When Al$_{3}$PtTaTi [P6$_{3}$mc] is calculated with LDA, the DOS near E$_{F}$ (about ±0.4 eV) is 0.704 states/eV per atom. When gallium niobate (GaNbO$_{4}$) [I4$_{1}$md] is calculated with r2SCAN+rVV10, the direction-averaged hole mass m$_{h}$ (harmonic mean) is 1.843 mₑ. We ran r2SCAN on Te substituting for Sb in MgTiNi2Sb2 [I-42d] (25% Te) and found that its lattice constant a is 5.963 Å, its lattice constant c is 11.95 Å, its doped-site bond distance d$_{avg}$, averaged over the 10 nearest neighbours is 2.829 Å and its relative change in mean atomic volume is 0.538 %. We ran evGW@r2SCAN on neutral antisite Hf on the Sr sublattice in strontium hafnate (SrHfO$_{3}$) [R$\bar{3}$c] (40-atom cell) and found that its calculated widest band gap in the vicinity of the Fermi level is 3.462 eV and its calculated occupied-unoccupied gap is 2.833 eV. Experiment gives undoped SrHfO3 (cubic perovskite, Pm-3m) a band gap of 6.1 eV. When a neutral Ge vacancy (site 9 of 11) in SnGe11 [Pm] (24-atom cell, Sn-rich) is calculated with r2SCAN, the formation energy is 2.16 eV. We ran r2SCAN on the (11$\bar{2}$0) surface of Al$_{2}$As$_{5}$B$_{2}$In [R3m] (5.7 Å film) and found that its surface energy per unit area is 0.44 J m⁻². We ran HSE06 on the (100) surface of ordered ZnSn$_{0.5}$Si$_{0.5}$As$_{2}$ [I$\bar{4}$2m] (8.5 Å film) and found that its calculated E$_{g}$ (direct) is 0.655 eV. When Ge incorporated on the As sublattice in AsCu$_{3}$Te$_{4}$ [I$\bar{4}$2m] (1 in 4) is calculated with r2SCAN+SOC (remark: doubtful: it includes the strain energy of another functional's geometry), the substitution energy is -0.65 eV. When Lu incorporated on the La sublattice in Au$_{2}$GaLa$_{2}$ [P4/mbm] (1 in 12) is calculated with PBEsol, the DOS near E$_{F}$ (about ±0.4 eV) is 0.691 states/eV per atom. When a freestanding sheet of ordered W$_{0.5}$Mo$_{0.5}$SeTe [Cm] (3 layers) is calculated with GW (G₀W₀@r2SCAN), the calculated E$_{g}$ (direct) is 1.543 eV. We ran PBEsol on Si substituting for P (site 1 of 2) in Ga4PAsSb2 [Cm] (1 in 4) (remark: doubtful: it relaxed to a cell whose proportions differ from the given one's by over 8%) and found that its calculated occupied-unoccupied gap is 0.000 eV. When a freestanding sheet of silicon monosulfide (SiS) [Cmc2$_{1}$] (2 layers) is calculated with r2SCAN+D3(BJ), the electron affinity is 4.70 eV. When Mg5STe4 [I-4m2] is calculated with PBEsol (remark: without LO-TO splitting), the highest-frequency Γ mode without LO–TO splitting is 306 cm⁻¹. When diplatinum silicide (Pt$_{2}$Si) [P31m] is calculated with optB88-vdW, the DOS near E$_{F}$ (about ±0.4 eV) is 0.193 states/eV per atom. When IrO$_{6}$PtSn [Cm] is calculated with rev-vdW-DF2, the cell volume per atom is 12.5 A^3/atom. When a freestanding sheet of ordered BiSbS$_{0.5}$Te$_{2.5}$ [Cm] (2 layers) is calculated with LDA, the cleaving energy is 0.27 J m⁻². We ran r2SCAN on the (0001) surface of Al$_{2}$Ga$_{2}$Rh$_{3}$ [R$\bar{3}$m] (13.5 Å film) (remark: doubtful) and found that its WF is 4.75 eV. We ran r2SCAN on the (111) surface of Co$_{3}$Pd [Pm$\bar{3}$m] (6.2 Å film) and found that its WF is 4.89 eV. We ran r2SCAN on CuO$_{2}$Sc [Cmcm] and found that its lattice constant a is 3.225 Å, its b-axis length is 5.586 Å, its lattice constant c is 11.39 Å, its mass per unit volume is 4.548 g cm⁻³, its nearest-neighbor distance averaged over all atoms is 1.902 Å and its avg. distance from Cu to its 2 NNs is 1.828 Å. When the (110) surface of Cu$_{2}$Pd$_{3}$V [P4/mmm] (11.6 Å film) is calculated with LDA, the WF is 4.94 eV. When the (010) surface of C$_{3}$Cr$_{2}$Y$_{2}$ [C2/m] (8.4 Å film) is calculated with HSE06, the calculated band gap E$_{g}$ is 0.00 eV. When a neutral Nb vacancy in HfTa2NbC4 [Pmm2] (32-atom cell, from the pure elements) is calculated with PET-MAD-S 1.6 (machine-learned potential), the formation energy is 5.08 eV. When Ag$_{2}$Ca$_{2}$Zn [C2/m] is calculated with PBEsol, the cell volume per atom is 23.0 A^3/atom. We ran PBEsol on FHK$_{2}$ [R$\bar{3}$m] and found that its cell volume per atom is 20.1 A^3/atom.